DFT results

DD-PBE0 on HSE06 geometries predicts that the C–Ca complex (C_N–Ca_Al) in aluminum nitride (AlN) (charge +1, spin 1/2, about Cs symmetry, nucleus: Al with 4 N at 1.85 to 1.91 Å, 1.91 Å from the atom with the most spin, mean of 2 alike) (remark: this charge is never the stable one) has an atomic spin population (Voronoi partitioning) of -0.005 electrons.